We ran rev-vdW-DF2 on an adlayer of MoCp on Si-terminated tetragonal MoSi2(112) (1.65 nm² cell) (remark: not checked against measurements) and found that its mean formation energy per adsorbate (0.6 per nm², against Mo(s), CH4(g) and H2(g)) is 3.40 eV, its mean formation energy per adsorbate (1.2 per nm², against Mo(s), CH4(g) and H2(g)) is 3.33 eV, its mean formation energy per adsorbate (1.8 per nm², against Mo(s), CH4(g) and H2(g)) is 3.39 eV, its mean formation energy per adsorbate (2.4 per nm², against Mo(s), CH4(g) and H2(g)) is 3.42 eV, its mean formation energy per adsorbate (3.0 per nm², against Mo(s), CH4(g) and H2(g)) is 3.67 eV and its mean formation energy per adsorbate (3.6 per nm², against Mo(s), CH4(g) and H2(g)) is 3.92 eV.

We ran LAK on r2SCAN geometries on an In atom (bonded to 6 O; 2.63 Å from the defect) at interstitial H (charge +1; as a hydroxyl; nearest metals Zn at 2.4 Å, In at 2.5 Å, Zn at 2.5 Å, In at 2.6 Å and In at 2.6 Å) in amorphous In-Ga-Zn oxide (In:Ga:Zn = 4:2:3) (remark: such values missed their lab check, which had only other elements; a learned potential made the glass) and found that its quadrupole coupling C_Q of ¹¹⁵In is -138 MHz.

When polar orthorhombic (Pca21) HfO2 with Sc on 3.12% of the cation sites and Nb on 3.12% of the cation sites (stress-free, one quasi-random Hf30ScNbO64 cell, single domain, axis 1 the long one and 3 along the polarization as counted from fluorite) is calculated with r2SCAN+rVV10 (remark: not checked against measurements), the elastic constant C11 is 405 GPa, the elastic constant C22 is 415 GPa, the elastic constant C33 is 404 GPa, the elastic constant C23 is 133 GPa, the elastic constant C13 is 117 GPa and the elastic constant C12 is 155 GPa.

We ran CCSD(T)//ωB97X-D3(BJ) on the gas-phase ion-pair formation e⁻ + SnMe(SiH3) → SnMe⁺ + SiH3⁻ + e⁻ (remark: not checked against measurements) and found that its thermochemical threshold energy at 0 K is 7.58 eV.

When oxygen vacancy near the SiO<sub>2</sub>/Si(111) interface (2.5 Å deep in the a-SiO<sub>2</sub> layer measured from interface 2, bonded to 2 Si) is calculated with HSE06 (remark: one site in one model), the net spin moment (charge state 0) is 0.00 μB and the shortest distance across the vacancy, Si-Si (charge state 0) is 2.34 Å.

We ran B3LYP-D4/C-PCM with no outer waters on [Ga(HS)(H<sub>2</sub>O)<sub>5</sub>]²⁺(aq) (octahedral, singlet; ligand, in any protonation state: sulfide) and found that its O-H bond length of the most positive H is 0.974 Å, its zero-point energy is 353.3 kJ/mol and its coordination number of Ga is 6.

We ran harmonic transition-state theory on rev-vdW-DF2 on the ScBr<sub>3</sub>* + H* → ScBr<sub>2</sub>* + HBr* step on the (111) surface of Al<sub>3</sub>Sc with mixed Al/Sc termination (remark: this method missed its lab check on barriers; no saddle, and the path may rise further) and found that its log10 of the forward rate constant in s⁻¹ (200 °C, per site at unit coverages) is -13.0, its log10 of the forward rate constant in s⁻¹ (300 °C, per site at unit coverages) is -8.1 and its log10 of the forward rate constant in s⁻¹ (400 °C, per site at unit coverages) is -4.7.

We ran PBE0-D3(BJ) on r2SCAN+rVV10 geometries on one HCl molecule in amorphous SiO<sub>2</sub> with one OH group per six Si atoms (Si<sub>36</sub>O<sub>75</sub>H<sub>6</sub> model) (deepest energy well in a single cell, centered 3.33 Å from the closest atom of the undisturbed matrix, with a closest contact of 2.00 Å between H and O) (remark: not checked against measurements; the glass is a bond-switching model) and found that its solution energy (from the free gas, negative if bound) is -0.55 eV.

We ran optB88-vdW//r2SCAN+rVV10 on the reaction Hf(NEtMe)4 → Hf(NEtMe)3* + NEtMe* (Hf(NEtMe)4 = tetrakis(ethylmethylamido)hafnium) at a full inhibitor layer of butylphosphonic acid (bound by BuPO3H2 → PC4H10O3* + ½ H2; 5.4 per nm²) on pristine W(110) (1.48 nm² periodic slab model) (remark: not checked against measurements; a surface atom is drawn up, over an unknown barrier; its electronic state is in doubt; the inhibitors move aside, over an unknown barrier; the top may be a constrained point on the way into the layer) and found that its transition-state energy (relative to the separated reactants) is 8.70 eV and its shift of the transition-state energy by the inhibitor (inhibited less uninhibited surface, each at its best site) is 11.38 eV.

We ran rev-vdW-DF2 on a 4-layer MoS<sub>2</sub> slab with the stacking sequence AbA BcB CbC BcB (atomic planes listed from the bottom, A/B/C for anions and a/b/c for cations) (remark: not checked against measurements) and found that its mean electrostatic potential at layer 2's atoms minus layer 1's (from the bottom) is -53.0 mV, its mean electrostatic potential at layer 3's atoms minus layer 2's (from the bottom) is -1.5 mV and its mean electrostatic potential at layer 4's atoms minus layer 3's (from the bottom) is -8.7 mV.

We ran r2SCAN+rVV10 on Mo(C<sub>6</sub>H<sub>6</sub>)<sub>2</sub>/(2×1)-O/Mo(110) with half a monolayer of threefold-site O (molecular adsorbate, areal density 0.89 nm⁻²) (remark: at best metastable, as a reacted form is lower in r2SCAN+rVV10) and found that its shortest nonbonded distance from adsorbate H to surface Mo is 2.70 Å.

We ran scalar-relativistic CCSD(T) on a neutral Ti atom interacting with a neutral Pt atom in vacuum (lowest-energy electronic solution found, vs. two non-interacting atoms) (remark: not checked against measurements; lacks spin-orbit coupling, which matters here) and found that its interaction energy (1.6 Å apart) is 2.494 eV, its interaction energy (1.8 Å apart) is -2.687 eV and its interaction energy (2 Å apart) is -4.143 eV.

When the reaction SiH2Cl2(g) → SiH2Cl* + Cl* (dissociative adsorption) at the two atoms of one dimer (bare Si and bare Si) on 2×1-reconstructed Si(001), otherwise Cl-terminated (2.36 nm² simulation cell) is calculated with HSE06-D3(BJ)//r2SCAN+rVV10 with a CCSD(T) cluster correction (remark: r2SCAN+rVV10 missed its lab check on barriers), the activation barrier (from the adsorbed state) is 0.24 eV, the transition-state energy (relative to the separated reactants) is -0.43 eV, the reverse barrier is 1.88 eV and the overall barrier (largest rise from any state to a later one) is 0.24 eV.

When the substitutional-interstitial Ag-C pair (Ag on the Cu site) in Cu in Fm-3m (periodic simulation cell of 108 sites) is calculated with r2SCAN (remark: not checked against measurements; only an order of magnitude, with no vibrational entropy), the log10 of the equilibrium pairing constant (the pairs' concentration over the product of the lone atoms', all per host atom, in dilute solution at 100 °C) is 2.2 and the log10 of the equilibrium pairing constant (the pairs' concentration over the product of the lone atoms', all per host atom, in dilute solution at 400 °C) is 1.8.

We ran HSE06 on r2SCAN geometries on an O atom (bonded to 3 In; 3.52 Å from the defect) at an O vacancy holding one H (charge -1; as H on metal; the missing O was bonded to 2 In and 1 Zn; nearest metals In at 1.6 Å, In at 1.8 Å, Zn at 2.2 Å, Zn at 2.6 Å and In at 3.4 Å) in low-density amorphous InGaZnO<sub>4</sub> (5.24 g/cm³) (remark: such values missed their lab check; a learned potential made the glass; metals trap two of the electrons, and in HSE06 such forms are almost never as stable as charge +1; the sign means little, as η is near 1) and found that its quadrupole coupling C_Q of ¹⁷O is 2.05 MHz.

We ran ωB97M-V//ωB97X-D3(BJ) on the gas-phase dissociation Ti(NCO)(OMe)3⁻ → Ti(OMe)3 + NCO⁻ (remark: not checked against measurements) and found that its dissociation energy at 0 K is 1.90 eV.

We ran r2SCAN + a Boltzmann size-effect model on Ag1 Pt5 Si1 in P4/mmm ((101)-oriented single crystal, current direction [010], completely diffuse boundary scattering at the surfaces) (remark: not checked against measurements; its bulk resistivity comes from a calculation that missed its lab check) and found that its thin-film resistivity at 295 K (5 nm thick) is 24.1 μΩ cm, its thin-film resistivity at 295 K (10 nm thick) is 18.4 μΩ cm and its thin-film resistivity at 295 K (20 nm thick) is 15.4 μΩ cm.

When the decomposition of surface-bound CH<sub>2</sub>CHCHCH<sub>2</sub>O to surface-bound CH<sub>2</sub>CHCCH<sub>2</sub>O and hydrogen adatom on Ru(10-15) is calculated with RPBE//rev-vdW-DF2 (remark: not checked against measurements), the reaction energy (each species adsorbed separately) is 0.56 eV.

When one H2 molecule in Al<sub>3</sub>O<sub>3</sub>N in non-crystalline form (in the ring of 5 Al, 2 N and 3 O forming one cell's limiting constriction, whose centre lies 1.67 Å from the nearest atom of the undistorted network, shortest contact 1.71 Å for H···O) is calculated with rev-vdW-DF2 on r2SCAN+rVV10 geometries (remark: not checked against measurements; a learned potential made the glass; bonds of the glass change; for the intact gas, which may also react with the glass), the barrier to permeation (highest point of the easiest path through the glass, relative to the free gas) is 2.20 eV and the barrier to diffusion (highest point of the easiest path through the glass, relative to the lowest site) is 1.76 eV.

When Ga substituting for Si at an extrinsic stacking fault (ESF) on (111) in C1 Si1 in F-43m (defect charge of -1) is calculated with r2SCAN (remark: not checked against measurements), the segregation energy (on the site nearest the fault plane, negative if bound, from the side of the polar fault on which the guest's energy is lower) is 0.098 eV and the segregation energy (on the lowest site near the fault, negative if bound, from the side of the polar fault on which the guest's energy is lower) is -0.020 eV.

We ran LDA on r2SCAN+rVV10 geometries on a short-circuited ZrN(111)/Al<sub>0.67</sub>Sc<sub>0.33</sub>N(0001)/ZrN(111) capacitor with a wurtzite film and Zr-terminated electrodes (t<sub>FE</sub> = 8 cation layers, ordered alloy (minority-cation zigzag chains), B1-ZrN strained to match the FE, single domain, abrupt electrode/FE interfaces) (remark: the same calculation in r2SCAN+rVV10 missed its lab check; a band edge may be pinned at the Fermi level; includes any change in the interface's bonding) and found that its change in the electron barrier on polarization switching (pointing away from the electrode minus toward it) is 0.40 eV.

When Si (Fd-3m) with Ga on 1.56% of the Si sites (7.7×10²⁰ cm⁻³) (periodic array of neutral dopants, at the undoped r2SCAN lattice, no spin-orbit coupling) is calculated with HSE06 on r2SCAN geometries (remark: not checked against measurements), the Fermi level below the valence band edge is 0.247 eV and the Fermi level below the conduction band edge is 1.291 eV.

We ran B3LYP-D4/C-PCM on the intermediate in the aqueous cleavage of the B-O bond of B(OH)2-OPO(OH)2 (a cluster model of borophosphosilicate glass) by HF (3 further explicit waters, etchant at 1 mol/L, associative path; at this point: adduct) and found that its B-O distance (bond to the leaving group) is 1.499 Å, its B-F distance (new bond) is 1.419 Å and its angle between the new bond and the bond to the leaving group is 106 degrees.

When an O atom (bonded to 4 In; 3.14 Å from the defect) at an O vacancy (charge +2; the missing O was bonded to 4 In; nearest metals In at 2.3 Å, In at 2.4 Å, In at 2.4 Å, In at 2.8 Å and In at 3.4 Å) in amorphous InGaZnO_x (In/Ga/Zn molar ratio 10/1/1) is calculated with LAK on r2SCAN geometries (remark: such values missed their lab check; a learned potential made the glass), the quadrupole coupling C_Q of ¹⁷O is -1.88 MHz.